Computed values

compound	space group	system	functional	remark	result
ordered Hf$_{0.5}$Zr$_{0.5}$O$_2$	Pc	(Al$_{Zr}$ + H$_{i}$) complex, μ$_{tot}$(q = +1) = 1 μB, μ$_{tot}$(q = 0) = 0 μB	HSE06	the same atoms are lower as another defect; such energies were too low in their lab check	vertical emission energy for recombination of a conduction band electron with the defect in charge state +1 3.29 eV
monoclinic Ga$_2$O$_3$	-	point defect Re$_{Ga}$, Ga sublattice position coordinated by 6 O atoms, mean separation 2.00 Å, total spin magnetization 2 μB (charge state +2), 3 μB (charge state +1)	DD-r2SCAN	the host also self-traps holes; such values missed their lab check	vertical emission energy for radiative hole capture at charge state +1 1.21 eV; vertical excitation energy from the VBM to the defect level, initial charge state +2 3.32 eV